Simulation summary

hybrid DFT (HSE06) gives the (100) surface of VIrGe (F-43m) (ending in Ir over VGe, from the bulk band edges) an electron affinity of 4.1 eV.
r²SCAN with HSE06 band edges gives Zr on Ca's site in CaZr2TeO8 (Cmmm) (in the growth that favours it most) (remark: further charges may be stable) a formation energy with Fermi level at valence band top (charge +2) of -3.85 eV, a formation energy with Fermi level at valence band top (charge +1) of -1.09 eV and a formation energy with Fermi level at valence band top (charge 0) of 1.02 eV.
DFT (r2SCAN) predicts that the (01-12) surface of lithium hexafluoroantimonate(V) (R-3) (terminated by F over 2 F, from the bulk band edges) has an ionization potential of 11.2 eV.
DFT (r2SCAN) gives the Zr5Ga (110) surface (Cmmm) (terminated by Zr over Ga) a work function of 3.4 eV.
DFT (r2SCAN) predicts that the (110) surface of La4As2O3S6 (Iba2) (ending in S over As, S and La) has an outer atoms move out from slab middle (S) of 0.05 Å.
r²SCAN with HSE06 band edges predicts that a B-for-Si substitution in orthorhombic dicalcium silicide has a unpaired electrons (charge 0) of 1 and a unpaired electrons (charge -1) of 0.00.
PBE0 predicts that a missing Si atom complexed with a C-for-Si substitution in β-silicon nitride (remark: C_Si–v_Si(+1) can rearrange into a lower defect; the host may rearrange around C_Si–v_Si(+1); C_Si–v_Si can rearrange into a lower defect; v_Si can rearrange into a lower defect) has a binding energy (positive if they attract) (C_Si(+1) + v_Si(0) → C_Si–v_Si(+1)) of 2.77 eV.
r²SCAN+rVV10 with HSE06 band edges predicts that an As-for-Ge substitution in Sc2GeTe4 (C2/m) (remark: further charges may be stable) has an emission width at 300 K (hole capture at charge -1) of 0.25 eV.
hybrid DFT (HSE06) gives a Cr-for-Ge substitution in beta-germanium(IV) nitride (P6_3/m) a transition level above valence band (+1/0) of 0.79 eV, a transition level below conduction band (+1/0) of 2.91 eV, a transition level above valence band (0/-1) of 2.76 eV and a transition level below conduction band (0/-1) of 0.94 eV.
r²SCAN with HSE06 band edges predicts that interstitial H in TbHo3S6 (P21/m) (in the growth that favours it most) has a formation energy with Fermi level in mid gap of 1.15 eV.
DFT (r2SCAN) gives a hole trapped by its own lattice distortion in pyrite-type MgSe2 (remark: no self-trapped carrier was found) a trapping energy of 0.00 eV.
hybrid DFT (HSE06) gives a random solid solution of BiSbTe3 (R-3m) a calculated gap bowing of 0.12 eV.
r²SCAN with HSE06 band edges gives an interstitial H atom in calcium magnesium pyrophosphate (P-1) a transition level above valence band (+1/-1) of 4.29 eV and a transition level below conduction band (+1/-1) of 2.92 eV.
DFT (r2SCAN) gives the Cu2HgGeTeS3 (11-1) surface (Cm) (terminated by half a plane of Hg over S) a mean surface energy of 0.39 J/m² and a mean tensile surface stress averaged over directions of -0.6 N/m.
DFT (r2SCAN) gives the ordered Sr0.5Ca0.5MoO4 (100) surface (I-4m2) (terminated by 2 O over SrCaMo2O4, from the bulk band edges) an electron affinity of 3.8 eV.
hybrid DFT (HSE06) gives an Al-for-Be substitution in Zn3BeO4 (Pmn2_1) a transition level above valence band (+1/0) of 3.43 eV and a transition level below conduction band (+1/0) of 0.06 eV.
r²SCAN with HSE06 band edges predicts that interstitial Ti in TiSnO4 (I41md) (remark: further charges may be stable) has a zero phonon line (hole capture at charge +3) of 2.83 eV, a relaxation energy (hole capture at charge +3) of 0.94 eV, a mean phonon energy (hole capture at charge +3) of 74 meV, a lower bound on the Huang Rhys factor (hole capture at charge +3) of 12.7, a classical barrier to nonradiative capture (hole capture at charge +3) of 0.96 eV and an emission peak if radiative (hole capture at charge +3) of 1.89 eV.
hybrid DFT (HSE06) predicts that the (101) surface of CuGaTeSe (I212121) (ending in Cu over Se, from the bulk band edges) has an ionization potential of 5.3 eV.
r²SCAN+rVV10 gives the MnNbS5 (100) surface (P2_1/m) (terminated by S over S, S and Nb) a surface energy of 0.2 J/m2.
r²SCAN+U gives the (001) surface of NiP2O6 (C2/c) (ending in half a plane of O over half a plane of Ni, P, O, half a plane of O and O) a surface energy of 0.8 J/m2.
DFT (r2SCAN) predicts that the Nb15MoO41 (10-1) surface (C2) (terminated by O over Nb (out of NbO2), O, O (out of NbO), Nb (out of NbO), O, O (out of NbO), O, Nb (out of NbO), O, 2 O (out of NbO2) and Nb) has an outer atoms move out from slab middle (O) of 0.36 Å.
r²SCAN with HSE06 band edges predicts that a Ba-on-Sc antisite defect in Ba6Sc2Al4O15 (P2/c) (remark: further charges may be stable) has a transition level above valence band (+1/-1) of 0.11 eV and a transition level below conduction band (+1/-1) of 5.26 eV.
DD-RSH-CAM predicts that an O-for-P substitution in ordered InAs0.5P0.5 (P-4m2) has a transition level above valence band (+1/0) of 0.90 eV and a transition level below conduction band (+1/0) of 0.03 eV.
DFT (r2SCAN) predicts that the YSc2InO (001) surface (P4/mmm) (terminated by YIn over Sc2O) has a work function of 3.0 eV.